Computed values

reaction Ru(acac)2(CO)2(g) + 5 O2(g) → Ru(s) + 4 CO2(g) + 8 CO(g) + 7 H2(g), acac: acetylacetonate by r²SCAN+rVV10//rev-vdW-DF2 (remark: this method missed its lab check, putting depositions too far uphill) => electronic contribution to the reaction energy -7.18 eV, Gibbs reaction energy at 200 °C, all gases at 1 bar each -17.51 eV, Gibbs reaction energy at 300 °C, all gases at 1 bar each -19.29 eV, Gibbs reaction energy at 400 °C, all gases at 1 bar each -21.08 eV